DFT results

At the DD-RSH-CAM level, H in an interstitial position in cubic Hf₃GeO₈ in P4̄3m, #215 shows a transition level above valence band (+1/-1) of 5.10 eV and a transition level below conduction band (+1/-1) of 2.11 eV.

At the HSE06 hybrid DFT level, Te on the Zn site in monoclinic Zn₂TeS in Cm, #8 (Wyckoff site 2a, x = 0.23, y = 0, z = 0.75) shows a transition level above valence band (-1/-2) of 1.65 eV and a transition level below conduction band (-1/-2) of 0.45 eV.

According to HSE06 hybrid DFT, a Mg-on-Y substitution in β-Y₂Si₂O₇ in C2/m, #12 (remark: further charges may be stable) has a transition level above valence band (0/-1) of 0.87 eV and a transition level below conduction band (0/-1) of 5.72 eV.

At the r2SCAN with HSE06 band edges level, Pt on the Li site in trigonal Li₂Pt(IO₃)₆ in P3, #143 (1b position, fractional coordinates 1/3, 2/3, 0.45) (remark: further charges may be stable) shows a transition level above valence band (+3/+2) of 1.43 eV, a transition level below conduction band (+3/+2) of 2.10 eV, a transition level above valence band (+2/+1) of 1.56 eV and a transition level below conduction band (+2/+1) of 1.98 eV.

At the r2SCAN with HSE06 band edges level, H in an interstitial position in tetragonal BaAu₂O₄ in I4₁/a, #88 (remark: further charges may be stable) shows a transition level above valence band (+1/-1) of 2.10 eV and a transition level below conduction band (+1/-1) of 1.00 eV.

According to r2SCAN with HSE06 band edges, a missing O atom in palmierite-type Ba₃(PO₄)₂ (Wyckoff position 18h (0.15, 0.85, 0.57)) (remark: further charges may be stable) has a transition level above valence band (+2/0) of 2.98 eV and a transition level below conduction band (+2/0) of 4.02 eV.

According to DD-RSH-CAM, S on Zn's site in CdZnS2 in P-4m2 has a transition level above valence band (0/-1) of 2.20 eV, a transition level below conduction band (0/-1) of 0.95 eV, a transition level above valence band (-1/-2) of 2.29 eV and a transition level below conduction band (-1/-2) of 0.87 eV.

According to r2SCAN with HSE06 band edges, a Eu-on-Sr substitution in tetragonal Sr₂ZnN₂ in I4/mmm, #139 (remark: further charges may be stable) has a transition level above valence band (+1/0) of 1.04 eV and a transition level below conduction band (+1/0) of 0.63 eV.

According to HSE06 hybrid DFT, a Si interstitial in cubic perovskite SrSiO₃ (remark: further charges may be stable) has a transition level above valence band (+4/+2) of 1.75 eV, a transition level below conduction band (+4/+2) of 2.96 eV, a transition level above valence band (+2/+1) of 4.67 eV, a transition level below conduction band (+2/+1) of 0.04 eV, a transition level above valence band (+1/0) of 4.70 eV and a transition level below conduction band (+1/0) of 0.01 eV.

At the r2SCAN with HSE06 band edges level, Sn on the In site in tetragonal ZnIn₂SnP₄ in I4̄2m, #121 shows a transition level above valence band (+1/0) of 1.45 eV and a transition level below conduction band (+1/0) of 0.01 eV.

According to r2SCAN with HSE06 band edges, a missing S atom in tetragonal MgZnS₂ in P4̄m2, #115 (remark: further charges may be stable) has a transition level above valence band (+2/0) of 2.02 eV, a transition level below conduction band (+2/0) of 1.79 eV, a transition level above valence band (0/-1) of 3.45 eV and a transition level below conduction band (0/-1) of 0.36 eV.

At the HSE06 hybrid DFT level, a missing C atom in monoclinic C₆H₄CsNO₃ in P2₁/c, #14 (4e Wyckoff site, (x, y, z) = (0.49, 0.0, 0.66)) shows a transition level above valence band (+1/0) of 0.99 eV and a transition level below conduction band (+1/0) of 2.79 eV.